Calculated properties

DFT (r2SCAN) run on PbGeO3 (Pm-3m) finished: m*_DOS,e = 0.18 m_0, electron effective mass in the lightest direction = 0.18 m_0, heaviest principal electron mass = 0.18 m_0, vertical energy gap from the conduction band edge to the next band up = 5.00 eV, hole density-of-states effective mass = 2.23 m_0, mh* along the lightest direction = 0.62 m_0
r²SCAN+rVV10 run on PbCl2-type thorium disulfide finished: calculated EP at the smallest direct gap = 0.00 eV
DFT (r2SCAN) run on B20 cobalt monosilicide finished: magnetic moment = 0.0 μB per atom
DFT (r2SCAN) run on TaHoCa2O6 (P21/c, #14) finished: ε∞ = 4.08, minimum optical phonon frequency at q = 0 = 76 cm-1, ω_max(Γ) with LO–TO splitting = 795 cm-1, average frequency of the IR-active modes = 124 cm-1
DFT (r2SCAN) run on WGeSi (P4/nmm, #129) finished: calculated energy gap = 0.0 eV
optB86b-vdW run on InMgAgBr6 (P312, #149) finished: mean atomic volume = 28 A^3/atom
DFT (r2SCAN) run on half-Heusler SnAuMg finished: photon-energy span of the optically clear window above the lowest-lying plasmon mode = 0.00 eV, hyperbolic bandwidth = 0.00 eV, C* (CIE L*C*h) = 41, L* value = 58, a* (redness/greenness) = 38, colour coordinate b* = -16
DFT (r2SCAN) run on Cu2SrSi2 (I4/mmm, #139) finished: formation enthalpy = -0.4 eV atom⁻¹
DFT (r2SCAN) run on calcium metaborate (CaB2O4) (C2/c, #15) finished: ε∞ = 2.73, minimum optical phonon frequency at q = 0 = 116 cm-1, ω_max(Γ) with LO–TO splitting = 1606 cm-1
r²SCAN+rVV10 run on LiScPtSn (F-43m) finished: formation enthalpy = -1.0 eV atom⁻¹
r²SCAN, Reuss's bound at 300 K run on Sn3Li (R-3m, #166) finished: BR (300 K, r2SCAN) = 35.1 GPa
DFT (r2SCAN) run on Nb2Zr3Si3C (Pc, #7) finished: crystallographic density Dx = 6.23 g/cm^3, E_hull (compound itself excluded from the hull) = 267 meV atom⁻¹, cohesive energy per atom = 6.40 eV atom⁻¹, N(EF) = 0.32 per eV per atom
hybrid DFT (HSE06) run on germanium dichloride (GeCl2) (Pnma, #62) finished: calculated energy gap = 2.9 eV
hybrid DFT (HSE06) run on CuLaTeS (P21/c, #14) finished: calculated energy gap = 1.1 eV
DFT (r2SCAN) run on ZnLaAsO (R-3m, #166) finished: shear modulus G = 48 GPa, elastic modulus (E) = 122 GPa
DFT (r2SCAN) run on ZnRh2Mo (P4/mmm, #123) finished: formation enthalpy = -0.3 eV atom⁻¹
DFT (r2SCAN) run on Sn2As12P7 (P-3), wavelength: 633, thickness: 10 finished: colour coordinate b* = -2, C* (CIE L*C*h) = 2, integrated solar absorptance A_sol of an optically flat surface = 57 %, T_vis (daylight, 10 nm thick film) = 26 %, hyperbolic bandwidth = 0.00 eV, variation of reflectance R with polarisation at 633 nm = 9 points
linear response in PBEsol run on Zn3Ru (P63/mmc, #194) finished: electron-phonon coupling constant λ = 0.38
r²SCAN+rVV10 run on PTeO4F (Ima2, #46) finished: mean atomic volume = 14 A^3/atom
DFT (r2SCAN) run on PdRb2O2 (Immm, #71) finished: formation enthalpy = -1.1 eV atom⁻¹
rev-vdW-DF2 run on YPtBi (F-43m) finished: crystallographic density Dx = 10.86 g/cm^3, E_hull (compound itself excluded from the hull) = -136 meV atom⁻¹, N(EF) = 0.03 per eV per atom
hybrid DFT (HSE06) run on KCsCl2 (P4/mmm, #123) finished: calculated energy gap = 6.6 eV
hybrid DFT (HSE06) run on calcium zirconate (CaZrO3) (R3c, #161) finished: calculated energy gap = 6.1 eV
DFT (r2SCAN) run on Na3TeF (P63/mmc) finished: calculated energy gap = 2.9 eV